| Formula | Case | Theory | Remark | ¹⁷O quadrupole coupling C_Q (eQV_zz/h) [MHz] |
|---|---|---|---|---|
| amorphous InGaZnO4 | O atom (bonded to 1 Ga and 2 Zn; 3.63 Å from the defect) at interstitial H (charge +1; as a hydroxyl; nearest metals Zn at 2.4 Å, Zn at 2.5 Å, Zn at 2.6 Å, In at 2.7 Å and Zn at 2.9 Å) | LAK on r2SCAN geometries | such values missed their lab check; a learned potential made the glass; includes a lasting rearrangement of the glass | 3.61 |